(101) Ti4NbGa3 surface [I4/mcm], 11.2 Å thick film
functional: DFT-HSE06
remark: doubtful: it includes the strain energy of another functional's geometry
surface formation energy: 1.96 J m-2

ZrW4Mo5 [P4/mmm], (101) surface, 12.4 Å film
functional: DFT-r2SCAN
surface formation energy: 3.43 J m-2

VMo8 [I4/mmm], (100) surface, 9.3 Å film
functional: DFT-HSE06
remark: doubtful: it includes the strain energy of another functional's geometry
surface formation energy: 3.66 J m-2

CaPtSiGe2 [I4mm], (100) surface, 8.7 Å film
functional: DFT (LDA)
remark: doubtful: it includes the strain energy of another functional's geometry
surface formation energy: 1.04 J m-2